Calculations on Lu$_{6}$Ga$_{2}$N (space group Fm$\bar{3}$m) with HSE06 yield an average volume per atom of 22 Å3/atom.